DFT results

With PW6B95-D3(BJ)//ωB97X-D3(BJ), we obtain for an intermediate of the gas-phase reaction MoO2Br2 + SiH3OSiOSiH3 → MoO2(SiBr(OSiH3)2)Br (singlet, with both the old and the new bonds; second reactant: a molecular model of a twofold Si, which is a silylene; surface modeled: silica) (remark: not checked against measurements) a H_rel (298 K, separated reactants as zero) of -113.5 kJ mol⁻¹. Calculations on an intermediate in the gas-phase protonolysis reaction MoO2I2 + N2H4 → MoO2(NH2NH)I + HI (spin multiplicity 1, reacting bonds limited to the existing H-N and the new Mo-N) with ωB97M-V//ωB97X-D3(BJ) (remark: not checked against measurements) yield a H_rel (298 K, separated reactants as zero) of -5.8 kJ mol⁻¹. Calculations on the complex of MoF5 with atomic hydrogen that precedes the gas-phase abstraction yielding MoF4 and HF (spin multiplicity 3) with ωB97M-V//ωB97X-D3(BJ) (remark: not checked against measurements) yield a H_rel (298 K, separated reactants as zero) of 0.8 kJ mol⁻¹. Calculations on the reactant complex of the gas-phase reaction MoOF4 + Si(O)(OSiH3)2 → MoO(OSiF(OSiH3)2)F3 (singlet; second reactant: a molecular model of a silanone, which is an Si=O; surface modeled: silica) with PBE0-D3(BJ)//ωB97X-D3(BJ) (ωB97X-V for some structures) (remark: not checked against measurements) yield a H_rel (298 K, separated reactants as zero) of -79.0 kJ mol⁻¹. With ωB97M-V//ωB97X-D3(BJ) (ωB97X-V for some structures), we obtain for the product complex of the gas-phase ligand exchange MoF5 + Al(CH3)2Cl → MoClF4 + Al(CH3)2F (doublet) (remark: not checked against measurements) a H_rel (298 K, separated reactants as zero) of -170.7 kJ mol⁻¹. Calculations on the initial complex of SiH(CH3)3 with Al(CH3)3 on the gas-phase ligand-exchange pathway to Si(CH3)4 + AlH(CH3)2 (calculated as a singlet) with PW6B95-D3(BJ)//ωB97X-D3(BJ) (remark: not checked against measurements) yield a H_rel (298 K, separated reactants as zero) of -33.3 kJ mol⁻¹. With PW6B95-D3(BJ)//ωB97X-D3(BJ), we obtain for the reactant complex of the gas-phase protolysis Cu(iPr-amd) + N2H4 → Cu(NH2NH) + HiPr-amd (singlet; HiPr-amd: N,N'-diisopropylacetamidine, iPr-amd: N,N'-diisopropylacetamidinate) (remark: not checked against measurements) a H_rel (298 K, separated reactants as zero) of -122.5 kJ mol⁻¹. With PW6B95-D3(BJ)//ωB97X-D3(BJ), we obtain for an intermediate of the gas-phase oxidative addition PtCl2(CO) + SiH4 → PtH(SiH3)Cl2(CO) (singlet, with both the old and the new bonds) (remark: not checked against measurements) a H_rel (298 K, separated reactants as zero) of -89.1 kJ mol⁻¹. Calculations on the product-side complex along the gas-phase abstraction path from TiI4 + SiH3 to TiI3 + SiH3I (doublet spin state) with r2SCAN-D4//ωB97X-D3(BJ) (remark: not checked against measurements) yield a H_rel (298 K, separated reactants as zero) of -81.7 kJ mol⁻¹. Calculations on the entrance-channel complex for gas-phase formation of Sc(SiBrCl2)Br2 from ScBr3 and SiCl2 by insertion (calculated as a singlet) with ωB97M-V//ωB97X-D3(BJ) (remark: not checked against measurements) yield a H_rel (298 K, separated reactants as zero) of -120.0 kJ mol⁻¹. With ωB97M-V//ωB97X-D3(BJ), we obtain for the reactant-complex minimum on the gas-phase potential energy surface for CH3C(O)OH + Si(OCH3)(OSiH3)3 → Si(OH)(OSiH3)3 + CH3OC(CH3)O (singlet; second reactant: a molecular model of a methoxy group; surface modeled: silica) (remark: not checked against measurements) a H_rel (298 K, separated reactants as zero) of -46.3 kJ mol⁻¹. With r2SCAN-D4//ωB97X-D3(BJ), we obtain for the reactant complex of the gas-phase protolysis Ru(EtCp)(dmpd) + HCOOH → Ru(EtCp)(HCOO) + Hdmpd (singlet; Hdmpd: 2,4-dimethyl-1,3-pentadiene, dmpd: 2,4-dimethylpentadienyl) (remark: not checked against measurements) a H_rel (298 K, separated reactants as zero) of -39.5 kJ mol⁻¹. With PBE0-D3(BJ)//ωB97X-D3(BJ), we obtain for the post-reaction complex of the silylation Rh(CH2CHCH2)3 + Si2H6 → Rh(CH2CHCH2)2(SiH3) + SiH3CH2CHCH2 in the gas phase (calculated as a singlet) (remark: not checked against measurements) a H_rel (298 K, separated reactants as zero) of -69.8 kJ mol⁻¹. With PW6B95-D3(BJ)//ωB97X-D3(BJ), we obtain for the reactant-side complex on the gas-phase pathway from WCl5 + cyclo[CH2SiH2CH2SiH2] to W(CH2SiH2CH2SiH2Cl)Cl4 (doublet; second reactant: a molecular model of a carbosilane ring of two Si; surface modeled: a low-k organosilicate) (remark: not checked against measurements; strong spin-orbit coupling is left out) a H_rel (298 K, separated reactants as zero) of -41.4 kJ mol⁻¹. With PW6B95-D3(BJ)//ωB97X-D3(BJ), we obtain for the reactant-complex minimum on the gas-phase potential energy surface for SiCl3(CH2CH2CH3) + Si(O)(OSiH3)3 → SiCl3(CH2CHCH3) + Si(OH)(OSiH3)3 (doublet; second reactant: a molecular model of a non-bridging oxygen, which is an Si-O radical; surface modeled: silica) (remark: not checked against measurements) a H_rel (298 K, separated reactants as zero) of -31.6 kJ mol⁻¹. With PW6B95-D3(BJ)//ωB97X-D3(BJ), we obtain for the reactant complex of the gas-phase ligand exchange RhCp(CO)2 + AlH3 → RhH(CO)2 + AlH2Cp (calculated as a singlet) (remark: not checked against measurements) a H_rel (298 K, separated reactants as zero) of -68.3 kJ mol⁻¹. Calculations on the gas-phase complex formed between NbCl5 and HN(CH3)2 before protolysis releases HCl and leaves Nb(N(CH3)2)Cl4 (calculated as a singlet) with ωB97M-V//ωB97X-D3(BJ) (remark: not checked against measurements) yield a H_rel (298 K, separated reactants as zero) of -122.8 kJ mol⁻¹. Calculations on the reactant complex of the gas-phase ligand exchange Ir(MeCp)(cod) + AlH3 → IrH(cod) + AlH2(MeCp) (singlet; cod: 1,5-cyclooctadiene) with PBE0-D3(BJ)//ωB97X-D3(BJ) (remark: not checked against measurements) yield a H_rel (298 K, separated reactants as zero) of -71.0 kJ mol⁻¹. Calculations on the reactant-side complex (gas-phase oxidative addition, RhCl(PF3) + SiH2Cl2 → RhH(SiHCl2)Cl(PF3)) (spin multiplicity 3) with ωB97M-V//ωB97X-D3(BJ) (remark: not checked against measurements) yield a H_rel (298 K, separated reactants as zero) of -48.9 kJ mol⁻¹. With PW6B95-D3(BJ)//ωB97X-D3(BJ), we obtain for the initial complex of MoO2F2 with BH3 on the gas-phase ligand-exchange pathway to MoH(O)2F + BH2F (calculated as a singlet) (remark: not checked against measurements) a H_rel (298 K, separated reactants as zero) of -89.8 kJ mol⁻¹. With r2SCAN-D4//ωB97X-D3(BJ), we obtain for the initial complex of Nb(CH3)3Cl2 with AlCl3 on the gas-phase ligand-exchange pathway to Nb(CH3)2Cl3 + Al(CH3)Cl2 (calculated as a singlet) (remark: not checked against measurements) a H_rel (298 K, separated reactants as zero) of -64.1 kJ mol⁻¹. With r2SCAN-D4//ωB97X-D3(BJ), we obtain for the initial complex of MoF6 with AlCl3 on the gas-phase ligand-exchange pathway to MoClF5 + AlCl2F (calculated as a singlet) (remark: not checked against measurements) a H_rel (298 K, separated reactants as zero) of -45.1 kJ mol⁻¹. With r2SCAN-D4//ωB97X-D3(BJ) (ωB97X-V for some structures), we obtain for an intermediate of the gas-phase reaction WCl5 + Si(NH2)4 → W(NHSi(NH2)3)Cl4 + HCl (doublet, whose only reacting bonds are the old H-N and the new W-N; second reactant: a molecular model of an amino group; surface modeled: silicon nitride) (remark: not checked against measurements; strong spin-orbit coupling is left out) a H_rel (298 K, separated reactants as zero) of -42.3 kJ mol⁻¹. With ωB97M-V//ωB97X-D3(BJ), we obtain for the reactant complex of the gas-phase oxidative addition Ir(C2H4)Cp + HI → IrH(C2H4)CpI (calculated as a singlet) (remark: not checked against measurements) a H_rel (298 K, separated reactants as zero) of -78.8 kJ mol⁻¹. With PBE0-D3(BJ)//ωB97X-D3(BJ), we obtain for the reactant complex of the gas-phase protolysis Ir(acac)(CO)2 + HN(CH3)2 → Ir(N(CH3)2)(CO)2 + Hacac (singlet; Hacac: acetylacetone (enol), acac: acetylacetonate) (remark: not checked against measurements) a H_rel (298 K, separated reactants as zero) of -17.5 kJ mol⁻¹. With PW6B95-D3(BJ)//ωB97X-D3(BJ), we obtain for the reactant complex of the gas-phase abstraction Ir(MeCp)(cod) + CH3 → Ir(cyclo[CH2CH2CHCHCH2CHCHCH])(MeCp) + CH4 (doublet; cod: 1,5-cyclooctadiene) (remark: not checked against measurements) a H_rel (298 K, separated reactants as zero) of -7.7 kJ mol⁻¹. Calculations on the reactant complex of the gas-phase reaction MoOF4 + cyclo[NHSiH2NHSiH2] → MoO(NHSiH2NHSiH2F)F3 (singlet; second reactant: a molecular model of a silazane ring of two Si; surface modeled: silicon nitride) with ωB97M-V//ωB97X-D3(BJ) (remark: not checked against measurements; a structure keeps a stray imaginary mode) yield a H_rel (298 K, separated reactants as zero) of -79.4 kJ mol⁻¹. Calculations on the reactant complex of the gas-phase reaction Hf(N(CH3)2)3Cp + HOSiH2OSiH2OH → Hf(OSiH2OSiH2OH)(N(CH3)2)3 + CpH (singlet; path: proton relay through the neighboring OH; second reactant: a molecular model of a pair of neighbouring silanols; surface modeled: silica) with ωB97M-V//ωB97X-D3(BJ) (remark: not checked against measurements) yield a H_rel (298 K, separated reactants as zero) of -84.1 kJ mol⁻¹. Calculations on the reactant complex of the gas-phase oxidative addition Rh(EtCp)(CO) + HCl → RhH(EtCp)Cl(CO) (singlet) with PBE0-D3(BJ)//ωB97X-D3(BJ) (remark: not checked against measurements) yield a H_rel (298 K, separated reactants as zero) of -64.1 kJ mol⁻¹. Calculations on the complex of SiH(CH3)3 with atomic oxygen that precedes the gas-phase abstraction yielding Si(CH3)3 and OH (spin multiplicity 3) with PBE0-D3(BJ)//ωB97X-D3(BJ) (remark: not checked against measurements) yield a H_rel (298 K, separated reactants as zero) of -9.7 kJ mol⁻¹. With r2SCAN-D4//ωB97X-D3(BJ), we obtain for the reactant complex of the gas-phase oxidative addition Rh(acac) + N2H4 → Rh(acac)(NH2)2 (triplet; acac: acetylacetonate) (remark: not checked against measurements; a ground state's spin is unsure) a H_rel (298 K, separated reactants as zero) of -137.1 kJ mol⁻¹. Calculations on an intermediate of the gas-phase protolysis Pt(MeCp)(CH3)3 + HCOOH → Pt(HCOO)(MeCp)(CH3)2 + CH4 (spin multiplicity 1, reacting bonds limited to the existing Pt-C and the new H-C) with PBE0-D3(BJ)//ωB97X-D3(BJ) (remark: not checked against measurements) yield a H_rel (298 K, separated reactants as zero) of 138.0 kJ mol⁻¹.